We ran PBEsol on the (100) surface of CaPt2AlSi (space group P4/nmm) (8.3 Å film) and found that its calculated bandgap is 0.00 eV. We ran HSE06 on the (010) surface of InGaBP3 (space group Cm) (7.3 Å film) and found that its calculated bandgap is 1.36 eV.